A Ga atom (bonded to 4 O; 2.36 Å from the defect) at interstitial H (charge -1; as a hydroxyl; nearest metals Ga at 2.4 Å, In at 2.7 Å, In at 2.8 Å, Ga at 3.0 Å and Ga at 3.1 Å) in amorphous In-Ga oxide (In:Ga = 1:1) was studied in r2SCAN meta-GGA (remark: not checked against measurements; a learned potential made the glass; it may ionize in a larger cell; metals trap two of the electrons, and in HSE06 such forms are almost never as stable as charge +1; without the cell's charged background, about 0.2 eV higher per unit of positive charge; with the core hole its sign may differ), where its initial-state Ga 1s binding-energy shift (relative to its element's mean in the defect-free film) equals 0.09 eV and its initial-state Ga 1s binding-energy shift (relative to the same atom without the defect) equals 0.47 eV.